* SnGeSi2O8 [P2/m], +3% uniaxial strain along [010]: PBE elastic strain energy 9.534 meV per atom, tension-positive uniaxial stress 10.62 GPa
* RbHg3CoF9 [P-6c2]: PBE+U largest on-site spin moment 2.780 Bohr magnetons